## Bi2Hf24Zr11Ge11O96 (space group P1, triclinic)
r²SCAN results
net magnetization: 0.0 μB/atom

## zinc blende manganese(II) sulfide
HSE results
calculated band gap Eg: 3.4 eV

## CsLi11TaSb3S16 (space group P2_1, monoclinic)
r2SCAN+rVV10 results
G: 11 GPa
E-modulus: 28 GPa

## PtSn2Se2 (space group Pca2_1, orthorhombic)
r2SCAN+rVV10 results
net magnetization: 0.0 μB/atom

## MnGaO3 (space group C2/m, monoclinic)
HSE results
calculated band gap Eg: 2.7 eV

## inverse spinel manganese gallate (space group P4_122, tetragonal), (110)-oriented surface
r2SCAN+U results
VBM depth below vacuum: 5.2 eV

## Dy2MgGeO6 (space group P2_1/c, monoclinic), (010)-oriented surface, against: GaAs
band alignment (HSE06, as a correction to r2SCAN) results
remark: 4f levels left out
ΔEc relative to GaAs (HSE06): 2.86 eV
hole barrier height Φh from GaAs (HSE06): 2.50 eV
HSE06 limiting barrier height from GaAs at the most stable surface: 2.50 eV

## ZnNiF6 (space group R-3, rhombohedral)
r2SCAN+rVV10 results
mass per unit volume: 4.61 g/cm³
formation energy ΔEcp relative to the most competing phases: -99 meV/atom
cohesive energy per atom: 3.58 eV atom⁻¹

## Ba4Nb6O13 (space group I4/mmm)
r2SCAN, for its lowest face results
surface energy: 0.47 J m-2

## Sr3Si2C12 (space group P-6m2)
r²SCAN results
average volume per atom: 13 Å^3/atom

## BaCaSi (space group Pnma, orthorhombic)
HSE results
calculated band gap Eg: 0.6 eV

## Na2MgSnSi4O12 (space group P2/c, monoclinic)
HSE results
calculated band gap Eg: 5.6 eV